crystal, space group, functional, "κ_lat (a axis, 300 K, HSE06 BTE) [W/(m·K)]", BTE-calculated LTC along the b axis at room temperature using HSE06 [W/(m·K)], "κ_L,c (300 K, BTE, HSE06) [W/(m·K)]", phonon MFP at 50% of cumulative κ_L at room temperature from the HSE06 Boltzmann transport equation [nm], directionally averaged lattice thermal conductivity κ_L of the isotopically pure crystal at room temperature from the HSE06 phonon BTE [W/(m·K)], "4-phonon scattering normalised by total scattering for heat-transporting modes at room temperature (phonon Boltzmann equation, HSE06 hybrid DFT) [%]"
PbIn2O5, Cmcm, HSE, 6.23, 4.81, 6.42, 39.9, 5.83, 11.5